Compound	Space group	Case	Method	Remark	Result
ordered AlSe0.5S0.5	-	2D sheet, at the lattice parameters of Ga2SeS	DFT-PBEsol	-	ionisation energy 5.96 eV
CNZr2	P4/mmm, tetragonal	+3% (100) biaxial strain	DFT-r2SCAN	-	lowest zone-center optical phonon frequency (negative if imaginary) 194.1 1/cm
ordered Si2.5Ge0.5C2	Imm2, orthorhombic	-	DFT-PBEsol	-	V/N 11.9 Å^3/atom
ordered Ge0.125Si0.875C	P3m1, trigonal	-	DFT-r2SCAN	-	length of lattice vector a 3.095 Å; c 20.29 Å; density ρ 3.604 g/cm3; mean distance to the closest neighbouring atom 1.891 Å
ordered Hf0.375Ti0.625N	P2/m, monoclinic	+2% (001) biaxial strain	DFT-r2SCAN	-	length of lattice vector a 5.458 Å; cell parameter along the b axis 3.150 Å; c 10.03 Å; density ρ 8.677 g/cm3; mean distance to the closest neighbouring atom 2.168 Å; d_min(Ti–first shell) 2.126 Å
Br6CdPb2	P3m1, trigonal	-	rev-vdW-DF2	-	V/N 33.0 Å^3/atom
GeNi3O5	P4/nmm, tetragonal	-	PBE+U	-	length of lattice vector a 6.590 Å; c 4.637 Å
Sn5Si7	Cm	+1% biaxial strain in the (001) plane	DFT-r2SCAN	-	density of electronic states g(E) within roughly 0.4 eV on either side of the Fermi level 0.055 states/eV per atom; total energy per atom referenced to zero strain 2.306 meV/atom; average in-plane stress (σ_xx + σ_yy)/2 (tensile > 0) 1.440 GPa
PtS4Zr	-	2D sheet	DFT-PBE	-	lowest zone-center optical phonon frequency (negative if imaginary) -119.5 1/cm
Cl3Lu	-	2D sheet	PW91	-	ionisation energy 8.11 eV
ordered ZrS0.5Se1.5	C2, monoclinic	-	MACE-MPA-0 (machine-learned potential)	-	lowest zone-center optical phonon frequency (negative if imaginary) 28.68 1/cm
Pb2TiTaO6	P4/mmm	-1% uniaxial strain along [100]	DFT-PBE	doubtful	maximum spin magnetic moment on a single atom 0.463 μ_B
ZrSn2Si3O12	P1	on the lattice of ZrTi2Si3O12	HSE03	-	calculated minimum vertical band gap 4.487 eV
ordered HgTe0.75Se0.25	P-43m, cubic	uniaxially strained by +1.6% along [110]	Stillinger-Weber (force field)	-	total energy per atom referenced to zero strain 1.089 meV/atom; axial stress under uniaxial loading (tensile positive) 0.656 GPa
CCr6Cu2N	Fm-3m, cubic	-	DFT-PBEsol	-	density of electronic states g(E) within roughly 0.2 eV on either side of the Fermi level 1.344 states/eV per atom
FeLaNi4	P-6m2, hexagonal	+1.2% (11-20) biaxial strain	DFT (LDA)	-	magnetic moment 0.65 μB per atom